DFT results

r2SCAN predicts that Zr4PbCdC2 [P-6m2, No. 187] (lattice fixed to that of Zr4GeCdC2) has a density of states within about 0.2 eV of the Fermi energy of 0.459 states/eV per atom.